Calculated properties

With optB86b-vdW, we obtain for monoclinic Li2SnSe3 (space group Cc) a magnetization M of 0.00 μB/atom. Calculations on Nb2VS4 (space group Cc) with r²SCAN+rVV10 yield a magnetization M of 0.00 μB/atom. With r²SCAN+rVV10, we obtain for monoclinic NaLiZr2S5 (space group C2/m) a magnetization M of 0.00 μB/atom. With r²SCAN+D3, we obtain for tetragonal Zr2CuH2 (space group I4/mmm) a magnetization M of 0.00 μB/atom.